Calculated properties

| Crystal | System | Functional | Remark | Result |
|---|---|---|---|---|
| bare Ru(0001) | reaction 2 SiC4H11O3* → SiC4H12O3* + C4H9 + SiHO3* at a full inhibitor layer of butyltrihydroxysilane (bound by Si(nBu)(OH)3 → SiC4H11O3* + ½ H2; 5.1 per nm²), 1.57 nm² cell | transition-state theory on optB88-vdW//r2SCAN+rVV10 | r2SCAN+rVV10 missed its lab check on layers' densities and losses; with estimated vibrations | Arrhenius Ea of the forward reaction at 250 °C 2.61 eV; decadic logarithm of the rate constant for the forward step in s⁻¹ at 250 °C -11.3; log10 of the site-normalized forward reaction rate in s⁻¹ at 250 °C, treating the reaction as irreversible -11.3 |
| amorphous Si3N4 with 4.3 NH2 and 4.3 NH per nm² | reaction C9H22NO3Si* → C9H20O3Si + NH2* at a full inhibitor layer of (3-aminopropyl)triethoxysilane (bound by APTES → SiC9H22NO3* + H*; 1.7 per nm²), 1.16 nm² cell | r2SCAN+rVV10 | its edge-sharing tetrahedra may be unusually reactive; one patch of a glass that a learned potential made; the slab has a lower form | H–N bond length of the newly formed bond in the product 1.01 Å |
| a-HfO2 with an OH site density of 6.7 sites/nm² | (cyclopentadienyl)indium adsorbed on a full inhibitor layer of (dimethylamino)trimethylsilane (bound by SiMe3(NMe2) + H* → SiC3H9* + C2H7N; 2.5 per nm²), lateral cell area 1.19 nm², under 10 Pa of gas | transition-state theory on rev-vdW-DF2//r2SCAN+rVV10 | not checked against measurements; one patch of a glass that a learned potential made; with estimated vibrations | log10(θ) at adsorption-desorption equilibrium for the intact molecule, 250 °C, reactions ignored -7.8 |
| a-SiO2 with an OH site density of 4.1 sites/nm² | H2 adsorbed on a full inhibitor layer of butanoic acid (bound by nPrCOOH + OH* → C4H7O2* + H2O; 3.4 per nm²), lateral cell area 1.45 nm², under 10 Pa of gas | transition-state theory on r2SCAN+rVV10 | this method missed its lab check on layers' densities and losses; one patch of a glass that a learned potential made; the slab has a lower form | log10(θ) at adsorption-desorption equilibrium for the intact molecule, 250 °C, reactions ignored -7.5 |
| AlN(0001), with NH2 on three in four of the top Al atoms and NH3 on the rest, carrying the product of N-H* + Mo(NMe2)4 → N-Mo(NMe2)3* + HNMe2 | H2 adsorbed, 1.00 nm² supercell | transition-state theory on r2SCAN+rVV10 | not checked against measurements; the polar slab has an unscreened field; the precursor's own reaction is doubtful; the reference surface relaxed to a lower form | log10 of the pre-exponential for desorption of the adsorbed molecule without reaction, in s⁻¹, at 250 °C 12.4; log10 of the molecular desorption rate constant in s⁻¹ at 150 °C 12.4; log10 of the molecular desorption rate constant in s⁻¹ at 250 °C 12.5; log10 of the molecular desorption rate constant in s⁻¹ at 350 °C 12.4; log10 of the molecular desorption rate constant in s⁻¹ at 450 °C 12.4 |
| bare cubic-phase TaN(100) with a distortion | reaction RuCpEt(CO)2 → C9H9O2Ru* + H* (by C-H scission, on the surface's metal atoms; RuCpEt(CO)2 = dicarbonyl(cyclopentadienyl)(ethyl)ruthenium), 1.54 nm² supercell | RPBE//r2SCAN+rVV10 | r2SCAN+rVV10 missed its lab check on barriers; a structure isn't fully relaxed; its electronic state is in doubt; the ideal slab's distortion is peculiar to this cell | activation energy Ea referenced to the adsorbed state 1.56 eV; apparent activation energy relative to the separated reactants 1.02 eV |
| a-Al2O3 with an OH site density of 7.2 sites/nm² | reaction [C6H6N]* + ZnEt2 → Et* + [C6H6N]ZnEt (ZnEt2 = diethylzinc) at a full inhibitor layer of aniline (bound by aniline + OH* → C6H6N* + H2O; 4.5 per nm²), 1.11 nm² supercell | ωB97M-V//r2SCAN+rVV10 | not checked against measurements; a higher saddle may lie on the way; one patch of a glass that a learned potential made; the slab has a lower form | apparent activation energy relative to the separated reactants 1.82 eV; activation energy Ea referenced to the adsorbed state 2.36 eV |
| amorphous Ta2O5 with 4.7 OH per nm², functionalized through O-H* + Ru(dmpd)2 → O-Ru(dmpd)* + Hdmpd, dmpd = dimethylpentadienyl | reaction Ru(dmpd)* + H2 → RuH* + Hdmpd, 1.27 nm² supercell | rev-vdW-DF2//r2SCAN+rVV10 | not checked against measurements; one patch of a glass that a learned potential made; the precursor's own reaction is doubtful; the reference surface relaxed to a lower form; the saddle covers only part of the step; the slab has a lower form | activation energy Ea referenced to the adsorbed state 0.22 eV; apparent activation energy relative to the separated reactants -0.13 eV |
| amorphous MoO3 with 4.1 OH per nm² (a model of molybdenum's native oxide), carrying the product of O-H* + Mo(NMe2)4 → O-Mo(NMe2)3* + HNMe2 | reaction Mo(NMe2)3* + H2 → MoH(NMe2)2* + HNMe2, lateral cell area 1.46 nm², under 10 Pa of gas | transition-state theory on r2SCAN+rVV10 | not checked against measurements; a structure isn't fully relaxed; its electronic state is in doubt; one patch of a glass that a learned potential made; the precursor's own reaction is doubtful | Arrhenius activation energy for product desorption into the gas phase at 250 °C 0.66 eV; log10 of the product desorption prefactor in s⁻¹ (250 °C) 17.2; lg(k_des/s⁻¹) for gaseous product desorption, T = 250 °C 10.8 |
| bare TiN(100) versus amorphous SiO2 with 4.1 OH per nm² | initial uptake of bis(N,N'-diisopropylacetamidinato)cobalt with no inhibitor, precursor at 10 Pa | transition-state theory on optB88-vdW//r2SCAN+rVV10 (no better than guessing on published processes) | r2SCAN+rVV10 missed its lab check on sticking probabilities; first steps on ideal surfaces, not a film's selectivity; one patch of a glass that a learned potential made; the slab has a lower form; this approach missed its lab check on selectivity; uptake on SiO2 is rough; uptake on TiN(100) may be too high | log10 of the uptake rate on TiN(100) over that on SiO2 at 150 °C 0.0; log10 of the uptake rate on TiN(100) over that on SiO2 at 250 °C 0.8; log10 of the uptake rate on TiN(100) over that on SiO2 at 350 °C 2.4 |
| hydroxylated w-ZnO(0001) with 5.6 bridging OH nm⁻² | tetrakis(dimethylamido)hafnium adsorbed on a full inhibitor layer of (dimethylamino)trimethylsilane (bound by SiMe3(NMe2) + H* → SiC3H9* + C2H7N; 2.8 per nm²), less one molecule per cell,, 1.44 nm² supercell | HSE06-D3(BJ)//r2SCAN+rVV10 | not checked against measurements; includes a rearrangement of the surface; the polar slab has an unscreened field | molecular adsorption energy, E(surface + molecule) − E(surface) − E(molecule) -1.85 eV |
| bare Co(0001) slab | reaction CoCp(CO)2 → Co(C5H5)(CO)* + CO* (CoCp(CO)2 = dicarbonyl(cyclopentadienyl)cobalt) at a full inhibitor layer of (dimethylamino)trimethylsilane (bound by SiMe3(NMe2) → SiC5H14N* + ½ H2; 2.0 per nm²), less one molecule per cell,, 1.47 nm² supercell | r2SCAN+rVV10 | - | Bader charge of the reacting C atom at the transition state 0.47 e |
| bare Mo(110) | reaction [C4H7O]* + MoF6 → F* + [C4H7O]MoF5* at a full inhibitor layer of butanal (bound by butanal → C4H7O* + ½ H2; 5.9 per nm²), less one molecule per cell,, 1.54 nm² cell | rev-vdW-DF2//r2SCAN+rVV10 | not checked against measurements; from a constrained structure, not a true saddle | apparent activation energy relative to the separated reactants -0.36 eV |
| bare W(110) slab | reaction Hf(NMe2)4 → Hf(NMe2)3* + NMe2* (Hf(NMe2)4 = tetrakis(dimethylamido)hafnium) at a full inhibitor layer of dichlorodimethylsilane (bound by SiMe2Cl2 → SiC2H6* + 2 Cl*; 2.0 per nm²), lateral cell area 1.48 nm², under 10 Pa of gas | transition-state theory on r2SCAN+rVV10 | not checked against measurements; the inhibitors move aside, over an unknown barrier; the product can fall back, so it assumes a further step that takes 1 s; with estimated vibrations | log10 of the site-normalised net rate (s⁻¹) at 150 °C, parallel reactions not considered -6.9; log10 of the site-normalised net rate (s⁻¹) at 250 °C, parallel reactions not considered -9.1; log10 of the site-normalised net rate (s⁻¹) at 350 °C, parallel reactions not considered -10.8 |
| clean TiN(100) | reaction [C2H6N]* + RuCpEt(CO)2 → [C2H6N]Ru(C5H5)Et(CO)* + CO (RuCpEt(CO)2 = dicarbonyl(cyclopentadienyl)(ethyl)ruthenium) at a full inhibitor layer of bis(dimethylamino)dimethylsilane (bound by SiMe2(NMe2)2 → SiC4H12N* + C2H6N*; 1.1 per nm²), less one molecule per cell,, lateral cell area 1.78 nm², under 10 Pa of gas | transition-state theory on rev-vdW-DF2//r2SCAN+rVV10 | not checked against measurements; an unconfirmed saddle; with estimated vibrations | log10 of the site-normalised net rate (s⁻¹) at 150 °C, parallel reactions not considered -20.0; log10 of the site-normalised net rate (s⁻¹) at 250 °C, parallel reactions not considered -16.5; log10 of the site-normalised net rate (s⁻¹) at 350 °C, parallel reactions not considered -14.2 |
| wurtzite CoO(0001) with 5.7 bridging OH per nm² (a model of cobalt's native oxide) | reaction O-H* + HfCp2Me2 → O-Hf(C5H5)2Me* + CH4 (HfCp2Me2 = bis(cyclopentadienyl)dimethylhafnium), 1.40 nm² cell, gas at 10 Pa | transition-state theory on r2SCAN+rVV10 | not checked against measurements | Arrhenius activation energy for product desorption into the gas phase at 250 °C 0.28 eV; log10 of the product desorption prefactor in s⁻¹ (250 °C) 14.3; lg(k_des/s⁻¹) for gaseous product desorption, T = 250 °C 11.7 |